crystal & symmetry & system & method & remark & result \\
\hline
BaLaTe2 & No. 194 & neutral La monovacancy, supercell size: 32 atoms, reference: pure elements & r²SCAN & - & energy of formation 1.96 eV \\
W5Mo & No. 12 & (100) surface, 4.7 Å thin film & PET-OMAD-S (machine-learned potential) & - & surface formation energy 4.24 J/m^2 \\
MgZrPd & No. 157 & substitutional Hf on the Zr site, 1/9 substitution & r²SCAN & - & unit cell dimension a 7.381 Å; lattice constant c 3.616 Å; average bond length at the dopant site (11 nearest neighbors) 3.012 Å; per-atom volume change ΔV/V0 -0.232 % \\
KGaPH & No. 156 & substitutional As on the P site, with 11.1% arsenic & HISS & doubtful: differences from other cells or methods may come from unequal k-meshes, smearings or other settings & computed largest Eg near the Fermi energy 3.121 eV; computed gap between the highest occupied and lowest unoccupied levels 3.121 eV \\
InGa3P2As2 & P3m1 & neutral P vacancy (next to 1 Ga and 3 In), 32-atom cell & r²SCAN & - & average outward displacement of the defect's nearest neighbors -0.159 Å; maximum displacement of a host atom from its unrelaxed position 0.355 Å \\
SrCoSeO6 & No. 149 & (11-20) surface, 9.7 Å thin film & HSE06 & - & computed E_gap 2.60 eV \\
Sc4HfN4 & No. 166 & (10-11) surface, 11.0 Å thin film & optB88-vdW & - & D(E) averaged from about 0.2 eV below to about 0.2 eV above EF 0.506 states/eV per atom \\
BeCdSe2 & No. 33 & - & TASK & - & computed smallest direct gap 3.324 eV \\
Na2AuCoO4 & No. 38 & substitutional F on the O site (5-fold site), 1/16 substitution & HSE06 & not the ground state; doubtful: a label or description may not fit the structure that was computed & average bond length at the dopant site (2 nearest neighbors) 2.171 Å \\
WAl5 & No. 182 & substitutional Nb on the Al site (site 3 of 3), 1/30 substitution & PBEsol & - & substitution energy E_sub 0.48 eV \\
Na2TlBiI6 & No. 146 & neutral I monovacancy (site 1 of 2), supercell of 30 atoms & r²SCAN & - & total spin moment per cell 1 μ_B; maximum local spin moment 0.467 μ_B \\
La4Ag3Cu & No. 123 & (110) surface, 5.2 Å thin film & HSE03 & - & D(E) averaged from about 0.2 eV below to about 0.2 eV above EF 1.243 states/eV per atom \\
ordered InP0.25As0.75 & No. 166 & - & EV93 & - & D(E) averaged from about 0.4 eV below to about 0.4 eV above EF 0.465 states/eV per atom \\
Fe2CoNi4 & I4/mmm & - & r²SCAN+rVV10 & doubtful: it includes the strain energy of another functional's geometry & formation energy from the elements -0.02 eV atom⁻¹ \\
Rb2LaBiSe4 & No. 10 & substitutional Ge on the Bi site, 1/4 substitution & LDA & doubtful: it includes the strain energy of another functional's geometry & substitution energy E_sub 1.42 eV \\
SnSi2N4 & No. 11 & - & PBEsol+D3 & - & mean atomic volume 12.4 Å3/atom \\
VRh3 & No. 194 & (0001) surface, 12.8 Å thin film & HSE06 & doubtful: it includes the strain energy of another functional's geometry & surface formation energy 2.58 J/m^2 \\
SrCa2N2 & No. 164 & (11-20) surface, 11.8 Å thin film & mBEEF & - & E_vac − E_VBM 2.93 eV \\
defect chalcopyrite HgAl2S4 & - & substitutional Si on the Al site (site 1 of 2), 1/10 substitution & PBEsol & - & substitution energy E_sub 2.23 eV \\
BaSr2Pd2 & No. 36 & (110) surface, 13.2 Å thin film & r²SCAN+D3(BJ)-ATM & - & computed E_gap 0.00 eV \\
KMnSbI6 & No. 149 & (11-20) surface, 3.8 Å thin film & PBEsol & - & total magnetic moment per atom 0.56 μB per atom \\
Au2Ag7Ga2 & No. 12 & (010) surface, 8.0 Å thin film & r²SCAN & - & surface formation energy 1.11 J/m^2 \\
In4AlPSb4 & Imm2 & - & MACE-MPA-0 (machine-learned potential) & - & G_Hill 19.70 GPa; VRH-averaged elastic modulus E 51.61 GPa; Poisson's ratio (Voigt–Reuss–Hill average) 0.310; Vickers hardness HV from an empirical formula 2.975 GPa; longitudinal sound speed in the polycrystalline material 3.722 km/s; transverse acoustic velocity vT in polycrystalline form 1.954 km/s \\
TaNi2Au & Fmmm & - & HSE06 & - & computed E_gap 0.00 eV \\